Simulation summary

InP (indium phosphide) [No. 216], Mn_In at the (111) CTB, rotational twin, defect charge q = -1 | r²SCAN (VASP) (remark: a relaxation didn't converge) | Bader charge of Mn (on the site nearest the fault plane): 1.0 e | shortest Mn-P distance (on the site nearest the fault plane): 2.461 Å | displacement of Mn off its site (on the site nearest the fault plane): 0.02 Å | Bader charge of Mn (far from the fault): 1.0 e | shortest Mn-P distance (far from the fault): 2.456 Å | displacement of Mn off its site (far from the fault): 0.02 Å
ZrO₂ in the antipolar Pbca phase with La substituting on 6.25% of cation sites and O-site vacancies on 1.56% (compensating) plus 3.12% (uncompensated) of O sites, no applied stress, one SQS realization with cell contents Zr₃₀La₂O₆₁ | r²SCAN+rVV10 | effective coordination number of La: 6.1 | mean bond length of La: 2.417 Å | effective coordination number of Zr: 6.5 | mean bond length of Zr: 2.145 Å | effective coordination number of O: 3.3 | mean bond length of O: 2.149 Å
V_O + N near the Al₂SiO₅/GaN(0001) interface, 0.8 Å deep in a-Al₂SiO₅ on Ga-face GaN (0001), interface 1 | HISS (remark: one site in one model; the glass itself may hold the carrier; the same calculation in HSE06 missed its lab check) | transition level above valence band of GaN (+3/+2): 0.08 eV
extra carbon atom in an interstitial position near the SiO₂/SiC(11̄00) boundary (4H polytype), d = 1.0 Å into a-SiO₂ (interface 1), coordination 1 C + 1 O for charge +2 and 1 O for charge -2 | HSE06 (remark: one site in one model; its rebonding leaves an atom further out short of a bond; this method missed its lab check) | isotropic C-13 hyperfine coupling of the atom with the most spin (charge state -1): 349.3 MHz
vdW heterobilayer (top layer MgBr₂, bottom layer ZrSe₂, 0° twist, AbC AbC stacking), bottom-up stacking notation, uppercase anions, strained into a commensurate 1×1 cell | HSE06 on r²SCAN+rVV10 geometries (remark: not checked against measurements) | calculated band gap: 1.24 eV
galena (PbS) [Fm-3m], interstitial C | r²SCAN+rVV10 with HSE06 band edges (remark: a lower state may be missing; a charge may not be stable; a further charge may be stable; this method missed its lab check) | highest stable charge: 4 e
Hf₀.₇₅Zr₀.₂₅O₂:Sc (Pca2₁, 6.25% cation-site substitution, 1.56% of O sites vacant for charge balance), unstressed, one Hf₂₃Zr₇Sc₂O₆₃ SQS, uniform polarization inversion, polar → tetragonal → reversed polar | PBEsol (remark: not checked against measurements) | switching barrier: 53.4 meV per formula unit | energy of the reversed state relative to the start, with the dopants left in place: 5.5 meV per formula unit | spontaneous polarization (half the charge switched along c): 50.9 μC/cm²
amorphous GaZnO_x (Ga/Zn = 1/2), Zn atom (bonded to 4 O; 3.27 Å from the defect) at an O vacancy (charge +2; the missing O was bonded to 1 Ga and 2 Zn; nearest metals Zn at 2.1 Å, Zn at 2.1 Å, Ga at 2.5 Å, Zn at 2.9 Å and Zn at 3.3 Å) | HSE06 on r²SCAN geometries (remark: such values missed their lab check; a learned potential made the glass; includes a lasting rearrangement of the glass) | quadrupole coupling C_Q of ⁶⁷Zn: 15.3 MHz